Simulation summary

According to rev-vdW-DF2, the Li<sub>4</sub>BaAs<sub>2</sub>(10-11) surface in No. 166 (slab thickness = 11.4 Å) has an ionization potential (IP) of 3.29 eV.
According to r2SCAN, the (010) surface of FeCo6Ni2 in Immm (11.0 Å film) has a net magnetic moment μ of 1.73 μB/atom.
According to HSE06, the CaMgSi<sub>2</sub>P<sub>4</sub>(100) surface in No. 82 (slab thickness = 9.5 Å) has a theoretical E<sub>gap</sub> of 1.28 eV.
According to PBEsol+DMFT, the Ta<sub>3</sub>V(110) surface in No. 225 (slab thickness = 4.5 Å) has a largest paramagnetic-state d-shell local moment at long times of 0.485 Bohr magnetons, a maximum instantaneous local moment of a d shell of 1.943 Bohr magnetons and an effective mass enhancement of 1.147.
At the r2SCAN+D3(BJ)-ATM level, a neutral silver monovacancy (V<sub>Ag</sub>) in KAgCl<sub>3</sub> in No. 15 (30-atom cell, chemical potentials of the pure elements) (remark: doubtful: it includes the strain energy of another functional's geometry) shows a defect formation enthalpy ΔH<sub>f</sub> of 2.55 eV.
According to rVV10, an antimony-on-phosphorus substitution (Sb<sub>P</sub>) in skutterudite YRu<sub>4</sub>P<sub>12</sub> (1-in-24 replacement) (remark: doubtful: the average over energy may be far from the value at the Fermi level itself, and can even change the other way) has a near-Fermi-level density of states (DOS, window half-width ≈ 0.4 eV) of 0.184 states/eV per atom.
At the HSE06 level, ZnCdHg4Se2Te4 in C2 shows an E<sub>form</sub> of -0.33 eV per atom.
At the r2SCAN level, a germanium-on-silicon substitution (Ge<sub>Si</sub>) in V<sub>5</sub>RuSi<sub>2</sub> in No. 115 (1-in-8 replacement) shows a unit cell dimension a of 4.652 Å, a c of 4.713 Å, an average of the 12 shortest interatomic distances from the doping site of 2.632 Å and a change in cell volume per atom of 0.485 %.
According to HSE06, the (0 0 1) surface plane of NaRhF6 in Fm-3m (8.3 Å thick film) has a theoretical E<sub>gap</sub> of 2.00 eV.
At the r2SCAN level, Fe substituting for Ni in NpNi2 in Fd-3m (25% Fe) (remark: doubtful) shows a near-Fermi-level density of states (DOS, window half-width ≈ 0.4 eV) of 1.190 states/eV per atom, a DOS spin polarization near E<sub>F</sub> of 55.78 %, a total spin moment per cell of 5.538 Bohr magnetons and a maximum site-projected spin moment of 3.853 Bohr magnetons.
At the vdW-DF3-opt2 level, Sc<sub>7</sub>Rh<sub>2</sub>Se<sub>2</sub> in No. 44 shows a near-Fermi-level density of states (DOS, window half-width ≈ 0.4 eV) of 0.850 states/eV per atom.
At the MACE-MPA-0 (machine-learned potential) level, La4Ag6CuNi in Fmm2 shows a maximum zone-centre phonon frequency ω<sub>max</sub> of the modelled cell of 164.7 cm^-1.